{"compound": "MgPd6In", "space_group": "I4mm", "method": "DFT (r2SCAN)", "elastic constant (C11) [GPa]": 186, "elastic constant (C12) [GPa]": 129, "elastic constant (C13) [GPa]": 139, "elastic constant (C33) [GPa]": 179, "elastic constant (C44) [GPa]": 77.4, "elastic constant (C66) [GPa]": 60.7}
{"compound": "GdNiP", "space_group": "P63/mmc", "method": "DFT (r2SCAN)", "elastic constant (C11) [GPa]": 239, "elastic constant (C12) [GPa]": 100, "elastic constant (C13) [GPa]": 84.2, "elastic constant (C33) [GPa]": 164, "elastic constant (C44) [GPa]": 67.8}
{"compound": "(O2)Bi2F6", "space_group": "Cmce", "method": "r2SCAN+rVV10", "elastic constant (C11) [GPa]": 131, "elastic constant (C12) [GPa]": -1.4, "elastic constant (C13) [GPa]": 5.9, "elastic constant (C22) [GPa]": 23.0, "elastic constant (C23) [GPa]": 12.1, "elastic constant (C33) [GPa]": 84.4}
{"compound": "monoclinic B2O6Zn3", "method": "DFT (r2SCAN)", "elastic constant (C46) [GPa]": 5.5}
{"compound": "NiSi3Sr2", "space_group": "Fmmm", "method": "DFT (r2SCAN)", "elastic constant (C44) [GPa]": 38.7, "elastic constant (C55) [GPa]": 59.5, "elastic constant (C66) [GPa]": 38.0}
{"compound": "ZnNiP2O7", "space_group": "P21/c", "method": "r2SCAN+U", "elastic constant (C44) [GPa]": 63.8, "elastic constant (C55) [GPa]": 65.4, "elastic constant (C66) [GPa]": 59.3, "elastic constant (C15) [GPa]": -18.6, "elastic constant (C25) [GPa]": -22.7, "elastic constant (C35) [GPa]": 6.1}
{"compound": "C16H20Co3N14O12", "space_group": "P-1", "method": "r2SCAN+rVV10", "elastic constant (C44) [GPa]": 15.3, "elastic constant (C55) [GPa]": 11.1, "elastic constant (C66) [GPa]": 10.9, "elastic constant (C14) [GPa]": -1.9, "elastic constant (C15) [GPa]": -1.3, "elastic constant (C16) [GPa]": 2.4}
{"compound": "CaO8S2Zn", "space_group": "C2/m", "method": "DFT (r2SCAN)", "elastic constant (C44) [GPa]": 51.9, "elastic constant (C55) [GPa]": 37.0, "elastic constant (C66) [GPa]": 27.6, "elastic constant (C15) [GPa]": -15.4, "elastic constant (C25) [GPa]": 2.1, "elastic constant (C35) [GPa]": 3.5}